Computed values

According to WC, orthorhombic ZrFeOs2B2 in Cmmm, #65 (remark: doubtful: it includes the strain energy of another functional's geometry) has a mixing energy relative to ZrFe3B2 and ZrOs3B2 in the P6/mmm structure of -9.361 meV/atom.